First-principles data

When the gas-phase ligand exchange TiBr4 + Al(CH3)3 → Ti(CH3)Br3 + Al(CH3)2Br is calculated with PW6B95-D3(BJ)//ωB97X-D3(BJ) (remark: not checked against measurements), the enthalpy of the singlet transition state for step 1 of 2 relative to the separated reactants at 298 K is -17.2 kJ mol⁻¹.
When the gas-phase addition MoOF4 + BCl3 → Mo(BCl2O)ClF4 is calculated with PBE0-D3(BJ)//ωB97X-D3(BJ) (remark: not checked against measurements), the enthalpy of the singlet transition state for step 1 of 2 relative to the separated reactants at 298 K is 62.2 kJ mol⁻¹.